Calculations on CuCrSiO$_{4}$ [Pnma] with PBE+U yield a mean atomic volume of 10.8 Å^3/atom.

Calculations on ordered Ge$_{0.5}$Sn$_{0.5}$O$_{2}$ [P2$_{1}$/c] (+1.6% biaxial strain in the (001) plane, other dimensions held) with PET-MAD-S 1.6 (machine-learned potential) yield a ΔE vs. the undeformed cell of 7.665 meV per atom and a half-trace of the in-plane stress tensor (compression negative) of 6.899 GPa.

Calculations on ordered WS$_{0.5}$Se$_{1.5}$ [Pmn2$_{1}$] with PBE+D3(BJ) yield a theoretical band gap E$_{g}$ of 0.84 eV.

Calculations on InPGe [P63/mmc] with PET-OMat-S (machine-learned potential) (remark: doubtful: it relaxed to a cell whose proportions differ from the given one's by over 8%; without LO-TO splitting) yield an ω$_{max}$(Γ) of 221 cm^-1.

Calculations on Nb with PBE yield a D(E) averaged from about 0.2 eV below to about 0.2 eV above E$_{F}$ of 1.550 states/eV per atom and an average band velocity magnitude at E$_{F}$ of 5.506 10⁵ m/s.

With PW91, we obtain for zinc-blende NbN [F-43m] (remark: doubtful: it includes the strain energy of another functional's geometry) an enthalpy of formation of -0.79 eV/atom. Experiment gives NbN (hexagonal) a formation enthalpy of -56.8 kcal/mol.

With SevenNet-0 (machine-learned potential), we obtain for ordered Sc$_{0.875}$Al$_{0.125}$N [C2/m] (remark: without LO-TO splitting) an ω$_{max}$(Γ) of 687 cm^-1.

Calculations on PbSiCSn [P3m1] with PBE yield a mean atomic volume of 21.3 Å^3/atom.

With HSE06@PBE, we obtain for ordered Sn$_{0.25}$Ge$_{0.5}$Si$_{0.25}$O$_{2}$ [P2/m] a theoretical minimum direct band gap of 3.594 eV.

With PBE, we obtain for AuAgGa6 [R-3m] an enthalpy of formation of -0.01 eV/atom.

Calculations on InH$_{2}$F [P4/mmm] (+0.75% uniaxial strain along [001]) with r²SCAN yield a D(E) averaged from about 0.2 eV below to about 0.2 eV above E$_{F}$ of 0.058 states/eV per atom, a ΔE vs. the undeformed cell of 0.513 meV per atom and a longitudinal stress in uniaxial tension (+) or compression (−) of 1.747 GPa.

With RPBE, we obtain for cubic double perovskite Ba$_{2}$YNbO$_{6}$ (on the lattice of Ba2ScNbO6) a lowest q = 0 optical phonon frequency ν$_{opt}$ (minus sign if imaginary) of -96.57 cm^-1.

With PET-OMat-S+D3(BJ) (machine-learned potential), we obtain for ordered Sc$_{0.875}$In$_{0.125}$N [P2/m] a Voigt–Reuss–Hill shear modulus of 145.1 GPa, a Young's modulus (Voigt–Reuss–Hill average) of 351.0 GPa, a Hill-averaged Poisson ratio of 0.209, an isotropic aggregate V$_{P}$ of 8.951 km s⁻¹, a v$_{t}$ (polycrystal) of 5.426 km s⁻¹ and a Debye temperature derived from elastic moduli of 793.1 K.

With PBEsol, we obtain for chalcopyrite ZnSnAs$_{2}$ a Voigt–Reuss–Hill shear modulus of 31.97 GPa, a Young's modulus (Voigt–Reuss–Hill average) of 81.64 GPa, a c$_{11}$ of 88.43 GPa, a c$_{12}$ of 47.27 GPa, a c$_{13}$ of 46.69 GPa and a c$_{33}$ of 90.79 GPa. Experiment gives it a Young's modulus of 97.7 GPa.

With PBE0, we obtain for CaZn$_{2}$P$_{2}$ [P-3m1] (-3% biaxial strain in the (10-10) plane) a theoretical band gap E$_{g}$ of 1.81 eV.

With MACE-MPA-0 (machine-learned potential), we obtain for CrAl$_{5}$ [P6$_{3}$22] (-0.75% biaxial strain in the (0001) plane) a ΔE vs. the undeformed cell of 0.978 meV per atom and a half-trace of the in-plane stress tensor (compression negative) of -1.461 GPa.